{"compound": "PbPdS", "space_group": "Pca21", "method": "rMS-RPBEl", "density of states within about 0.4 eV of the Fermi level [states/eV per atom]": 0.263}
{"compound": "Cu3SrSi", "space_group": "P4/nmm", "method": "PBEsol", "density of states within about 0.4 eV of the Fermi level [states/eV per atom]": 0.436, "highest zone-centre vibration of the computed cell [cm⁻¹]": 356.8}
{"compound": "Al2Ni4Ir2C", "space_group": "P4/mmm", "method": "LDA", "density of states within about 0.4 eV of the Fermi level [states/eV per atom]": 0.396}
{"compound": "Y2La2PTeSe2", "space_group": "P2/m", "system": "SL with (m, n) = (2, 2)", "method": "r2SCAN", "density of states within about 0.4 eV of the Fermi level [states/eV per atom]": 0.427}
{"compound": "CsCl-type LiMg", "method": "PBEsol", "density of states within about 0.4 eV of the Fermi level [states/eV per atom]": 0.411}
{"compound": "USTe", "space_group": "P4/nmm", "method": "PBEsol", "density of states within about 0.4 eV of the Fermi level [states/eV per atom]": 2.073, "spin polarisation near the Fermi level [%]": 94.46, "largest spin moment on one atom [μB]": 2.035}
{"compound": "RuFeSi4", "space_group": "P4/mmm", "system": "SL with (m, n) = (1, 1)", "method": "r2SCAN", "density of states within about 0.4 eV of the Fermi level [states/eV per atom]": 0.336}
{"compound": "ordered MgCd2Al0.5Ga0.5", "space_group": "C2/m", "system": "SL with (m, n) = (2, 2)", "method": "SG4", "remark": "doubtful: the cells may differ in a second way, such as a distortion that only some of them made, so their differences needn't come from the stated change", "density of states within about 0.4 eV of the Fermi level [states/eV per atom]": 0.295}
{"compound": "ordered BaTa0.5Nb0.5O3", "space_group": "Pmma", "system": "SL with (m, n) = (2, 2)", "method": "BEEF-vdW", "density of states within about 0.4 eV of the Fermi level [states/eV per atom]": 0.265}
{"compound": "ordered ZnSe0.5S0.5", "space_group": "P4/nmm", "system": "SL with (m, n) = (4, 4)", "method": "LDA", "density of states within about 0.4 eV of the Fermi level [states/eV per atom]": 0.261}
{"compound": "Ga2NiCo", "space_group": "P4/mmm", "system": "SL with (m, n) = (3, 3)", "method": "WC", "density of states within about 0.4 eV of the Fermi level [states/eV per atom]": 0.527, "spin polarisation near the Fermi level [%]": 3.82, "largest spin moment on one atom [μB]": 0.306}
{"compound": "TaTeSe3", "space_group": "Ama2", "method": "WC", "density of states within about 0.4 eV of the Fermi level [states/eV per atom]": 0.320}
{"compound": "Sc2Co3Ir3B4", "space_group": "P6/mmm", "system": "2 + 2 superlattice", "method": "PBEsol", "density of states within about 0.4 eV of the Fermi level [states/eV per atom]": 0.518}
{"compound": "FeMn4", "space_group": "I4/m", "method": "r2SCAN", "density of states within about 0.4 eV of the Fermi level [states/eV per atom]": 1.271, "spin polarisation near the Fermi level [%]": 63.21, "largest spin moment on one atom [μB]": 2.391}
{"compound": "CaMgCu2", "space_group": "P4/mmm", "method": "revTPSS", "density of states within about 0.4 eV of the Fermi level [states/eV per atom]": 0.435}
{"compound": "Pt2SrGeSi", "space_group": "P4/nmm", "method": "PBEsol", "remark": "doubtful: the cells may differ in a second way, such as a distortion that only some of them made, so their differences needn't come from the stated change", "density of states within about 0.4 eV of the Fermi level [states/eV per atom]": 0.480}
{"compound": "Fe2CoGa4", "space_group": "I4/mmm", "method": "OFR2", "remark": "doubtful: the average over energy may be far from the value at the Fermi level itself, and can even change the other way", "density of states within about 0.4 eV of the Fermi level [states/eV per atom]": 0.608}
{"compound": "ordered MnFe2Si0.5Ge0.5", "space_group": "P4/mmm", "system": "SL with (m, n) = (1, 1)", "method": "AM05", "density of states within about 0.4 eV of the Fermi level [states/eV per atom]": 0.913, "spin polarisation near the Fermi level [%]": -21.05, "largest spin moment on one atom [μB]": 2.345}
{"compound": "alpha-titanium", "space_group": "P63/mmc", "method": "revTPSS", "density of states within about 0.4 eV of the Fermi level [states/eV per atom]": 1.296}
{"compound": "TaNbNi3", "space_group": "P21/m", "system": "2 + 2 superlattice", "method": "PBEsol", "density of states within about 0.4 eV of the Fermi level [states/eV per atom]": 0.602}
{"compound": "MgTaPt2", "space_group": "P4/mmm", "method": "HSE06", "density of states within about 0.4 eV of the Fermi level [states/eV per atom]": 0.289}
{"compound": "CdMo3", "space_group": "Pm-3n", "method": "BLYP", "remark": "doubtful: the average over energy may be far from the value at the Fermi level itself, and can even change the other way", "density of states within about 0.4 eV of the Fermi level [states/eV per atom]": 0.699}
{"compound": "Ta5VPdAu", "space_group": "Pm", "system": "2 + 2 superlattice", "method": "PBEsol", "density of states within about 0.4 eV of the Fermi level [states/eV per atom]": 1.054, "spin polarisation near the Fermi level [%]": 7.65, "largest spin moment on one atom [μB]": 0.812}
{"compound": "CoPdMnNi", "space_group": "R-3m", "system": "4 + 4 superlattice", "method": "r2SCAN", "density of states within about 0.4 eV of the Fermi level [states/eV per atom]": 0.830, "spin polarisation near the Fermi level [%]": -60.05, "largest spin moment on one atom [μB]": 3.730}